Calculated properties

rhombohedral Pb₂Sb₂STe₄ (R3m) was studied in DFT (LDA), where its hole mass (harmonic mean over directions) equals 0.260 m_e, its shear modulus (Hill average) equals 10.25 GPa, its Young's modulus (Hill average) equals 28.31 GPa, its elastic constant C11 equals 69.66 GPa and its elastic constant C12 equals 30.66 GPa.
Within N12, monoclinic K₃La₃S₃TeSe₂ (Cm) is found to have a hole mass (harmonic mean over directions) of 0.898 m_e and an energy of mixing from KLaSSe and KLaSTe in the R3m structure of 4.301 meV/atom.
Within DFT-r2SCAN, tetragonal Ca₂IrH₅ (I4mm) is found to have a hole mass (harmonic mean over directions) of 1.021 m_e.
Within DFT-PBEsol, rhombohedral SbScO₃ (R3m) is found to have a hole mass (harmonic mean over directions) of 1.668 m_e, a shear modulus (Hill average) of 34.28 GPa, a Young's modulus (Hill average) of 90.79 GPa, a highest zone-centre vibration of the computed cell of 718.5 cm⁻¹, a Poisson's ratio (Hill average) of 0.324 and a longitudinal speed of sound in a polycrystal of 5.178 km/s.